We ran LAK on r²SCAN geometries on a Ga atom (bonded to 4 O at 1.82 to 1.91 Å) in amorphous In-Ga-Zn-O (In:Ga:Zn = 2:3:1) (defect-free, melt-quenched sample 2) (remark: such values missed their lab check; a learned potential made the glass) and found that its NQCC C_Q for Ga-71 is -18.7 MHz.

We ran HSE06 on r²SCAN geometries on a Ga atom (neighbours O at 1.80, 1.83 and 1.90 Å; H at 1.64 Å; nearest metal Zn at 3.07 Å; 1.64 Å from the defect) at an O vacancy holding two H (charge +2; as one H on metal and a hydroxyl; the missing O was bonded to 2 Ga and 1 Zn; nearest metals Ga at 1.8 Å, Zn at 1.9 Å, Ga at 2.4 Å, In at 2.8 Å and Zn at 3.6 Å) in a-InGaZnO$_4$ (cooling rate 270 K/ps) (remark: such values missed their lab check; a learned potential made the glass; includes a lasting rearrangement of the glass) and found that its NQCC C_Q for Ga-71 is -17.5 MHz and its EFG tensor asymmetry is 0.12.